Simulation summary

methylated a-SiO2 slab modeling SiOCH, bearing 2.8 Si-CH3 groups and 1.4 OH groups per nm², trimethoxy(phenyl)silane adsorbed, 1.45 nm² of surface per supercell
functional: HSE06-D3(BJ)//r2SCAN+rVV10
remark: not checked against measurements; one patch of a glass that a learned potential made; the slab may have a lower form
non-dissociative adsorption energy (negative if bound): -1.29 eV

amorphous Si3N4 with 4.3×10¹⁴ cm⁻² NH2 and 4.3×10¹⁴ cm⁻² NH, HfCl4 adsorbed on a full inhibitor layer of acetylacetone (enol) (bound by Hacac + NH2* → C5H7O2* + NH3; 3.4 per nm²), 1.16 nm² of surface per supercell
functional: rev-vdW-DF2//r2SCAN+rVV10
remark: not checked against measurements; one patch of a glass that a learned potential made; the slab has a lower form
non-dissociative adsorption energy (negative if bound): -1.29 eV

pristine W(110), (cyclopentadienyl)tris(dimethylamido)hafnium adsorbed on a full inhibitor layer of butylamine (bound by BuNH2 → C4H10N* + ½ H2; 6.1 per nm²), less one molecule per cell,, 1.48 nm² of surface per supercell
functional: rev-vdW-DF2//r2SCAN+rVV10
remark: not checked against measurements
non-dissociative adsorption energy (negative if bound): -0.63 eV

pristine Ru(0001), tricarbonyl(trimethylenemethane)ruthenium adsorbed on a full inhibitor layer of hexanethiol (bound by HexSH → C6H13S* + ½ H2; 5.7 per nm²), 1.57 nm² of surface per supercell
functional: optB88-vdW//r2SCAN+rVV10
remark: not checked against measurements
non-dissociative adsorption energy (negative if bound): -0.41 eV

amorphous Al2O3 with 7.2 OH per 100 Å² of surface, isopropoxodimethylaluminium adsorbed on a full inhibitor layer of bis(dimethylamino)dimethylsilane (bound by SiMe2(NMe2)2 + H* → SiC4H12N* + C2H7N; 1.8 per nm²), 1.11 nm² of surface per supercell
functional: ωB97M-V//r2SCAN+rVV10
remark: not checked against measurements; one patch of a glass that a learned potential made; the slab has a lower form
non-dissociative adsorption energy (negative if bound): -1.97 eV

TiN(111) capped by 1 ML O in the next-layer N positions, with one in three O bearing H, MoCl5 adsorbed on a full inhibitor layer of trimethoxy(propyl)silane (bound by Si(nPr)(OMe)3 + H* → SiC5H13O2* + CH4O; 1.8 per nm²), less one molecule per cell,, 1.62 nm² of surface per supercell
functional: rev-vdW-DF2//r2SCAN+rVV10
remark: not checked against measurements; the adsorbed precursor is ionized, so this holds only at about one per cell
non-dissociative adsorption energy (negative if bound): -1.92 eV

pristine Mo(110), bis(ethylbenzene)molybdenum adsorbed on a full inhibitor layer of pyridine (bound by pyridine → C5H4N* + ½ H2; 4.6 per nm²), less one molecule per cell,, 1.54 nm² of surface per supercell
functional: optB88-vdW//r2SCAN+rVV10
remark: not checked against measurements; a structure isn't fully relaxed
non-dissociative adsorption energy (negative if bound): -0.81 eV